Formula & Symmetry & Case & Method & Remark & Fermi-contact hyperfine coupling a for silicon-29 [MHz] & Silicon-29 dipolar hyperfine coupling constant (A∥ − A$_{iso}$)/2 [MHz] \\
\hline
diamond cubic Si & #227 & vanadium at an interstitial site, charge +1, spin 2, about D2d symmetry, nucleus: Si with 4 Si at 2.33 to 2.35 Å, 4.81 Å from the atom with the most spin, mean of 4 alike & PBEsol on HSE06 geometries & the ground state is unsure; not a gapped ground state in this method; the isotropic part lacks core polarization & -4.74 & -0.55 \\
3C-SiC & - & carbon divacancy, 3C polytype, charge +1, spin 1/2, about Cs symmetry, nucleus: Si with 4 C at 1.88 to 1.92 Å, 3.1 Å from the atom with the most spin, mean of 2 alike & r2SCAN on HSE06 geometries & the isotropic part lacks core polarization & -8.63 & -0.84 \\
β-Si$_3$N$_4$ & - & Pt at an interstitial site, charge -1, spin 1/2, about C3h symmetry, nucleus: Si with 4 N at 1.76 to 1.78 Å, 2.58 Å from the atom with the most spin, mean of 3 alike & r2SCAN on HSE06 geometries & this charge is never the stable one; the isotropic part lacks core polarization & 6.45 & -2.93 \\
α-quartz SiO$_2$ & #154 & N at an interstitial site, charge -2, spin 1/2, about C1 symmetry, nucleus: Si with 4 O at 1.68 to 1.74 Å and 1 N at 1.76 Å, 1.76 Å from the atom with the most spin & hybrid DFT (HSE06) & this charge is never the stable one; the isotropic part lacks core polarization & 36.0 & -3.39 \\